Q: What does LAK on r2SCAN geometries give for an O atom (bonded to 2 In and 1 Ga; 2.98 Å from the defect) at an O vacancy holding two H (charge 0; as two H on metals; the missing O was bonded to 2 In, 1 Ga and 1 Zn; nearest metals Ga at 1.8 Å, In at 2.2 Å, In at 2.3 Å, Zn at 2.3 Å and In at 3.6 Å) in amorphous InGaZnO4 (cooled at 270 K/ps) (remark: such values missed their lab check; a learned potential made the glass)?
A: The electric quadrupole coupling constant C_Q of the O-17 nucleus is 4.74 MHz.